When substitutional Ti on the Ga site ($\mathrm{Ti_{Ga}}$) in CuAu-ordered GaAlAs$_{2}$ (ordered compound, μ$_{i}$ set to the pure elements) is calculated with rev-vdW-DF2 with HSE06 band edges (remark: not checked against measurements), the energy of defect formation with the Fermi level at the gap centre is 0.69 eV and the equilibrium charge state for a mid-gap Fermi level is 0.00 e.
We ran rev-vdW-DF2 on cyclo[C(CC)CHCHC(CO)CHCH]* fragmentation to cyclo[C(CC)CHCHCCHCH]* + CO* on the (10$\bar{1}$1) surface of ruthenium (remark: not checked against measurements) and found that its reaction energy relative to isolated adsorbed species, without coadsorbate interactions is 0.05 eV.